PET-OMat-S (machine-learned potential) predicts that TiTa2Se4 (space group No. 12) has an incompressibility of 90 GPa.
DFT-PBEsol predicts that the (1 0 0) face of RuFeSi (space group No. 63) (7.6 Å slab) has a surface formation energy of 2.67 J m⁻².
DFT (r2SCAN) predicts that the (1 1 0) face of Hf2MoPd (space group No. 123) (7.0 Å slab) has a mean NN distance of 2.790 Å, a film thickness measured between the outermost atomic centers of 4.608 Å and a shortest interatomic contact of 2.772 Å.
HSE06+D3 predicts that an ultrathin sheet of MgCd2Cl6 (space group No. 12) (3-layer) has an ionization potential (IP) of 8.87 eV.
hybrid DFT (HSE06) gives MgZn2V2O8 (space group No. 12) a computed band gap E_g of 4.62 eV.
r2SCAN+rVV10 gives a P substitutional on S (P_S) (site 4 of 4) in Zr2CoS4 (space group No. 8) (x_P = 12.5%) a density of electronic states g(E) within roughly 0.4 eV on either side of the Fermi level of 0.238 states/eV per atom, an electron spin polarization in an energy window around E_F of -56.90 %, a net magnetic moment of the simulation cell (spin only) of 3.023 Bohr magnetons and a largest local magnetic moment (spin contribution) of 1.696 Bohr magnetons.
DFT (r2SCAN) gives a neutral vacancy on the Hf sublattice (V_Hf) (site 3 of 6) in Hf6ZrCN6 (space group No. 160) (42-atom host supercell, chemical potentials taken from the elemental phases) a ΔE_f of 1.98 eV.
DFT-PBEsol predicts that Mg substituting for Be in BeCdSe2 (space group I-42d) (1 in 8) has a substitution energy E_sub of -0.67 eV.
optB88-vdW predicts that the (1 0 0) face of Ag3In (space group No. 139) (6.2 Å slab) (remark: doubtful: it includes the strain energy of another functional's geometry) has a surface formation energy of 0.98 J m⁻².
AM05 gives Rh substituting for Cr in C11b Cr2Al (space group I4/mmm) (1 in 18) a density of electronic states g(E) within roughly 0.4 eV on either side of the Fermi level of 0.737 states/eV per atom.
MS1 predicts that a Ta substitutional on Hf (Ta_Hf) in HfPtGa (space group No. 190) (1-in-12 replacement) has a density of electronic states g(E) within roughly 0.4 eV on either side of the Fermi level of 0.326 states/eV per atom.
PET-OMat-S (machine-learned potential) gives Fe5Al6 (space group No. 71) an incompressibility of 138 GPa.
DFT (r2SCAN) predicts that a (010) surface slab of AuAg4Sn (around 9 Å in thickness, indices relative to the ordered structure's axes) has a vacuum work function of 4.34 eV.
hybrid DFT (HSE06) gives a Hg substitutional on Ag (Hg_Ag) in MgSc4AgZn2 (space group No. 166) (x_Hg = 14.3%) a density of electronic states g(E) within roughly 0.4 eV on either side of the Fermi level of 0.554 states/eV per atom.
DFT-PBEsol predicts that the (11-20) face of Sc3Sb2S (space group No. 164) (7.8 Å slab) has a density of electronic states g(E) within roughly 0.2 eV on either side of the Fermi level of 0.421 states/eV per atom.
r2SCAN+rVV10 predicts that a Mo substitutional on Al (Mo_Al) in Nb2AlC MAX phase (1-in-8 replacement) (remark: doubtful) has a substitution energy E_sub of 1.92 eV.